Sr$_7$Os$_4$O$_{19}$ (C2/m) (300 K) was studied in r²SCAN, where its force from third-order IFCs as % of that from second-order IFCs at classical thermal displacements equals 17, its 4ph percentage of the scattering rate of heat-carrying modes equals 11 and its wave-like tunneling share of κ$_L$ in percent equals 24.
Within r²SCAN, β-FeB (Pnma) (600 K) (remark: metallic, and in good metals electrons carry most of the heat; the lattice part leaves out scattering by electrons, so may be too high) is found to have a κ$_{lat}$ of 16 W m⁻¹ K⁻¹, an isotopically pure κ$_{ph}$ of 16 W m⁻¹ K⁻¹, a lattice thermal conductivity at a crystallite size of 100 nm of 12 W m⁻¹ K⁻¹, a lattice thermal diffusivity α$_L$ of 3.4 mm²/s, a volumetric heat capacity at constant volume of 4.63 MJ/(m³ K) and a heat-capacity-weighted anharmonic linewidth-to-frequency ratio in percent of 1.8.